RPBE on r²SCAN geometries predicts that Cu on Ti's site in amorphous TiSi (mean over sites) (remark: not checked against measurements; a learned potential made the glass; other atoms move most in some hops; some hops differ from the host atom's; sites were chosen for an easy hop of the host's atom) has a vacancy-hop activation energy relative to Ti self-diffusion (migration barrier difference minus binding energy) of -0.52 eV. r²SCAN-D4/SMD//B3LYP-D4 with no outer waters gives the aqueous conversion of [Sc(C6H5O2)(H2O)6]²⁺ (pentagonal bipyramidal, singlet, ligand bound by 1 phenolic O, protonated at phenolic O) to [Sc(C6H5O2)(H2O)5]²⁺ (octahedral, singlet, ligand bound by 1 phenolic O, protonated at phenolic O) (balanced by liquid water; ligand, in any protonation state: catecholate) (remark: not checked against measurements) a standard free energy change ΔG° at 25 °C of -5.0 kJ/mol. optB88-vdW//rev-vdW-DF2 predicts that the reaction RuCl2(CO)3* → RuCl(CO)3* + Cl* on Ru(0001) precovered with 15.7 Zn per nm² (1.02 nm² cell) (remark: the same calculation in rev-vdW-DF2 missed its lab check on clean surfaces' barriers; it may split as it lands) has a forward activation barrier from the adsorbed reactant of 0.14 eV. HSE06 gives chlorine incorporated in place of oxygen in the amorphous InGaZnO4 network (mean over sites) (remark: a learned potential made the glass; not checked against measurements; some of the neutral vacancies are shallow in r2SCAN, and may ionise in a larger cell) a Fermi level, counted upwards from the conduction band minimum, at which the ion takes two electrons and parts into a neutral O vacancy and a distant ion (charge +1) of 0.42 eV. HSE06 on r²SCAN geometries predicts that a Zn atom (bonded to 4 O; 3.69 Å from the defect) (the lower in coupling of 2 such) at an O vacancy (charge 0; the missing O was bonded to 1 In and 3 Zn; nearest metals Zn at 1.5 Å, In at 1.9 Å, Zn at 2.3 Å, Zn at 2.5 Å and Zn at 3.7 Å) in amorphous indium gallium zinc oxide with an atomic ratio of In:Ga:Zn = 2:1:2 (remark: such values missed their lab check; a learned potential made the glass) has a C_Q(⁶⁷Zn) of -25.4 MHz. r²SCAN gives an O atom (bonded to 1 In and 3 Ga; to 1 In and 2 Ga without the defect; 2.46 Å from the defect) at interstitial H (charge -1; as H on metal; nearest metals Ga at 1.9 Å, In at 1.9 Å, Ga at 3.0 Å, Ga at 3.2 Å and Ga at 3.5 Å) in amorphous In-Ga oxide (In:Ga = 1:5) (remark: such values missed their lab check; a learned potential made the glass; usually not the lowest form at this charge) a ¹⁷O quadrupole coupling constant (C_Q) of 4.56 MHz and a quadrupole asymmetry parameter η of 0.43. HSE06 ΔSCF predicts that an O atom (bonded to 2 Zn at 1.88 Å and 1 In at 2.09 Å; 2.9 Å from the defect's centre; 1.2 Å into the amorphous InGaZnO4 from the interface) at an O vacancy with added H (charge +1; 0.1 Å into the amorphous SiO2 from the interface) in a stack of amorphous SiO2 on an amorphous InGaZnO4 substrate (structural model 2) (remark: atoms' shifts narrowly missed their lab check; one small model of the interface; includes a wider rearrangement of the stack) has a ΔBE(O 1s) vs. the interior mean of defect-free amorphous InGaZnO4 of -0.24 eV. r²SCAN gives interstitial F in CoSi2 (space group Fm-3m) (having pushed one Co off its site) (remark: not checked against measurements) a formation energy above that of the most favorable F site, at the Co-rich extreme where the formation energy of a native defect falls to zero of 0.00 eV, a formation energy above that of the most favorable F site, at the Si-rich extreme where the formation energy of a native defect falls to zero of 0.73 eV and a ΔEf relative to the most stable F site (midpoint chemical potentials) of 0.26 eV. r²SCAN gives H in an interstitial position paired with Ba at the Hf position in baddeleyite-type HfO2 (net spin 0 μB at charge +1 and 1 μB at charge 0) (remark: one charge is never the lowest (negative U); the carrier changes its orbital on the way; from an extrapolated curve; such barriers missed their lab check, and real ones can be far lower) a classical e⁻ capture barrier (CCD curve crossing, q_initial = +1) of 0.01 eV and an electron capture barrier from Marcus theory (initial charge state +1) of 0.00 eV. HSE06 on r²SCAN geometries predicts that a Ga atom (bonded to 6 O; to 4 O without the defect; 3.71 Å from the defect) at an O vacancy holding two H (charge 0; as two H on metals; the missing O was bonded to 2 Ga and 1 Zn; nearest metals Ga at 1.7 Å, Zn at 2.6 Å, Ga at 2.6 Å, Ga at 3.1 Å and Ga at 3.1 Å) in amorphous indium gallium zinc oxide with an atomic ratio of In:Ga:Zn = 1:2:1 (remark: such values missed their lab check; a learned potential made the glass; includes a lasting rearrangement of the glass) has a C_Q (e²qQ/h) of ⁷¹Ga of -30.8 MHz. r²SCAN predicts that O in an interstitial position paired with P at the Si position in β-Si3N4 (net spin 1 μB at charge -2 and 0 μB at charge -3, in a metastable form at charge -3) (remark: one charge is never the lowest (negative U)) has a generalised configuration coordinate offset ΔQ between the -2 and -3 charge states of 8.49 amu^½ Å and a largest atomic displacement between the -2 and -3 charge states of 1.18 Å. TASK predicts that V_Ga near the Al2SiO5/(0001)-oriented GaN interface (6.1 Å into the GaN from interface 1, the Ga face, (0001), of GaN against Al2SiO5, at a site bonded to 4 N) (remark: one site in one model; the defect moves or rebonds away from this site; not converged with the cell's size; a broken-symmetry spin state; the same calculation in HSE06 missed its lab check) has a disproportionation energy U_eff for 2 D^q → D^(q+1) + D^(q−1), q = +2 of -0.52 eV. HSE06 gives wurtzite AlN with Fe on 25% of the cation sites (stress-free, one quasi-random Al36Fe12N48 cell) (remark: the same calculation in r2SCAN+rVV10 missed its lab check; an electronic state is unsure) a square of the thickness-mode electromechanical coupling factor kt of 5.7 %. G0W0@ωB97X-D3(BJ)//ωB97X-D3(BJ) predicts that gaseous ZnCl(OEt) (name: chloro(ethoxo)zinc) has an IE of occupied level 1, numbered from the top with degenerate levels merged of 10.2 eV. dielectric-dependent r²SCAN hybrid on r²SCAN geometries gives Be_Si at the 60° perfect dislocation in Si (space group Fd-3m, no. 227) (Burgers vector 1/2⟨110⟩, line along ⟨110⟩, glide plane (111), core structure: glide set, with a 5/7 ring and its core atoms paired along the line, one defect per 15.4 Å of line) (remark: the same calculation in r2SCAN missed its lab check) a binding energy to the dislocation (positive = attractive) for a mid-gap Fermi level, charge state 0 at the core and -2 in the bulk of 0.91 eV. harmonic transition-state theory on optB88-vdW//rev-vdW-DF2 gives *NH3 + *O → *NH2 + *OH on the mixed Si/Ti-terminated Ti5Si3(0001) surface (remark: the same calculation in rev-vdW-DF2 missed its lab check on barriers; the program warned about an electronic state) a common logarithm of the rate constant of the back reaction in s⁻¹ per site, at 300 °C and unit coverages of 3.6. HSE06 on r²SCAN geometries predicts that a Ga atom (neighbours O at 1.83, 1.90 and 1.94 Å; nearest metal In at 2.66 Å; 3.15 Å from the defect) with the most spin in its sphere at an O vacancy holding one H (charge 0; as H on metal; the missing O was bonded to 3 In; nearest metals In at 1.9 Å, In at 2.3 Å, In at 2.8 Å, In at 3.1 Å and Ga at 3.1 Å) in amorphous In-Ga-Zn oxide (In:Ga:Zn = 4:1:1) (remark: a learned potential made the glass; the structure isn't a minimum in HSE06; this form is never the stable one in HSE06) has a site-projected s spin magnetisation (PAW sphere) of 0.055 electrons, a p-electron spin moment of the atom within its PAW sphere of 0.074 electrons and a d contribution to the atomic spin moment inside the PAW sphere of 0.026 electrons. ωB97X-D3(BJ) gives gaseous SePh2 (name: diphenylselenium) a Hirshfeld charge of the selenium atom of 0.04 e and a Hirshfeld charge on each phenyl ligand of -0.02 e. HSE06 predicts that V_O in a-In-Ga-Zn-O (In:Ga:Zn = 5:1:3) (mean over 4 sites with 3 In + 1 Zn around the O site) (remark: a learned potential made the glass; not checked against measurements; the RPA puts such levels lower in energy; leaves out sites that trap nothing; some of its traps are shallow in r2SCAN, and may ionise in a larger cell) has a (2+/0) charge transition level below the CBM of -0.44 eV and a (+2/0) charge transition level below the conduction band minimum, after any downhill hop in each charge state of -0.65 eV. rev-vdW-DF2 predicts that the band of the O-H stretch of weakly hydrogen-bonded OH bonded to Si (the higher in wavenumber of 2 such; 2 modes per cell) at the reacting site before the step O-H* + SiH2I2 → O-SiH2I* + HI on SiO2(101) (α-cristobalite, 4.9 single silanols/nm²) (1.6 nm² cell) (remark: such values missed their lab check in r2SCAN+rVV10) has an intensity-weighted mean harmonic frequency of 3622 cm-1. harmonic transition-state theory on RPBE//rev-vdW-DF2 gives the reaction WCl6* → WCl5* + Cl* on Si-terminated tetragonal WSi2(112) precovered with 3.2 N(CH3)2 per nm² (1.24 nm² cell) (remark: it may split as it lands; may be too fast, as any rise to the separated fragments isn't counted) a log10 of the forward rate constant in s⁻¹ at 200 °C of 12.9, a log10 of the forward rate constant in s⁻¹ at 300 °C of 12.8 and a log10 of the forward rate constant in s⁻¹ at 400 °C of 12.7. HSE06 gives Cd on In's site in bixbyite In2O3 (space group Ia-3) (on the In site with 6 O neighbours at a mean 2.19 Å, net spin 2 μB at charge +1 and 1 μB at charge 0) (remark: the same atoms are lower as another defect; such values missed their lab check) a ΔE_rel at q = +1, initial geometry q = 0 of 0.54 eV, a HR factor, q = +1, starting at the q = 0 geometry of 18, an effective phonon energy at charge +1, +1/0 configuration coordinate of 22 meV, a ΔE_rel at q = 0, initial geometry q = +1 of 0.74 eV, a HR factor, q = 0, starting at the q = +1 geometry of 23 and an effective phonon energy at charge 0, +1/0 configuration coordinate of 26 meV. r²SCAN+rVV10 gives the reaction N-H* + SiCl4 → N-SiCl3* + HCl (first ligand exchange) on TiN(111) capped by a complete NH layer occupying the next N layer's sites (0.93 nm² cell) (remark: this method missed its lab check on barriers; a higher saddle may lie on the way) an activation barrier from the adsorbed state of 1.20 eV, an apparent activation energy (TS relative to the separated reactants) of 0.80 eV, a reverse barrier height with respect to the products in their adsorbed state of 1.68 eV and an overall kinetic barrier for reaction and desorption (largest cumulative climb between any state and a later one) of 1.20 eV. optB88-vdW//rev-vdW-DF2 gives the reaction Zn(hfac)* → Zn* + hfac* on Cu(111) (hfac: hexafluoroacetylacetonate) (remark: this method puts whole depositions too far uphill) a reaction energy at infinite separation of the adsorbed species of 0.75 eV. harmonic transition-state theory on rev-vdW-DF2 gives the surface reaction SiH2I2_ad → SiH2I_ad + I_ad on Si-terminated NbSi2(10-12) in the presence of 16.9 coadsorbed Nb per nm² (1.53 nm² cell) (remark: this method missed its lab check on clean surfaces' barriers; the surface itself rearranges; the layer rearranges into a lower form than its reference; an adsorbed state may be short-lived; the layer has a lower arrangement that the search missed; the layer is metastable; no saddle, as the path falls straight to the products; may be too fast, as any rise to the separated fragments isn't counted; a reactant or product has no intact minimum; further bonds break past the saddle) a common logarithm of the rate constant of the back reaction in s⁻¹ per site, at 300 °C and unit coverages of -17.7. RPBE//rev-vdW-DF2 gives the reaction Mo(NH3)P(PF3)2* → MoP(PF3)2* + NH3* on Mo/N-terminated β-Mo2N(001) a forward activation barrier from the adsorbed reactant of 1.12 eV. r²SCAN gives an O vacancy decorated with 2 H atoms in the interfacial region of Al2O3 on GaN(0001) (4.8 Å into the amorphous Al2O3 from interface 1, the Ga face, (0001), of GaN against Al2O3) (remark: one site in one model; a lower state of another sort isn't counted; a lower structure may be missing; not checked against measurements) a passivation energy gain relative to 2 free H atoms (positive = bound), for charge +2 both with and without the added atoms of 6.00 eV and a binding energy relative to 2 free H atoms (positive if bound), Fermi level at mid-gap of GaN of 6.00 eV. B3LYP-D4/C-PCM gives the aqueous oxidation of the Si-H bond of Si(OH)-H on an edge of a ten-atom cage cut from silicon and capped with H, as on a (100) face (a cluster model of silicon) by ClO⁻ (3 further explicit waters, etchant at 1 mol/L, multistep oxidation) (remark: this method missed its lab check; only the oxidant's O transfer was searched, and its Cl transfer may be much faster) a free energy rise between the two structures that determine the ωB97M-V barrier (25 °C) of 53.8 kJ/mol. DD-PBE0 on HSE06 geometries predicts that Si at a substitutional site paired with Mg at a substitutional site in cubic diamond (C) (charge +1, spin 1/2, about Cs symmetry, nucleus: C with 3 C at 1.47 to 1.62 Å and 1 Mg at 1.85 Å, with the most spin) (remark: probably depends on the cell's size) has a ¹³C isotropic hyperfine parameter a_iso of 42.0 MHz, a ¹³C anisotropic hyperfine parameter b (A∥ = a + 2b) of 28.5 MHz and a net unpaired spin inside the atomic Voronoi polyhedron of 0.235 electrons. LAK on r²SCAN geometries gives a Ga atom (bonded to 5 O; 3.69 Å from the defect) at interstitial H (charge -1; as H on metal; nearest metals Ga at 1.6 Å, In at 2.1 Å, In at 2.9 Å, Zn at 3.4 Å and Ga at 3.7 Å) in amorphous In-Ga-Zn oxide (In:Ga:Zn = 2:1:3) (remark: such values missed their lab check; a learned potential made the glass; usually not the lowest form at this charge; includes a lasting rearrangement of the glass) a C_Q (e²qQ/h) of ⁷¹Ga of 12.8 MHz. HSE06 predicts that Ti at the Al position paired with Hf at the Al position in wurtzite AlN (space group P63mc, no. 186) (charge +1, spin 1/2, about Cs symmetry, nucleus: Al with 4 N at 1.86 to 1.89 Å, 3.24 Å from the atom with the most spin, mean of 2 alike) (remark: the isotropic part lacks core polarization) has an isotropic hyperfine parameter a for ²⁷Al of 4.33 MHz and a ²⁷Al dipolar hyperfine coupling b (A∥ = a_iso + 2b) of 0.72 MHz. r²SCAN gives an intact Si–O bond close to the interface of SiO2 on Si0.75Ge0.25(001) strained to the Si lattice (0.8 Å into the amorphous SiO2 from interface 1, total charge 0, reaction: Si-O + HF → Si-F + H-O) (remark: one path at one site in one model; not checked against measurements) an energy of the reaction-path starting point relative to the neutral site and HF at infinite separation of -0.21 eV, an ETS relative to neutral site + HF(g) of 1.51 eV and an energy of the reaction-path end point relative to the neutral site and HF at infinite separation of 1.12 eV.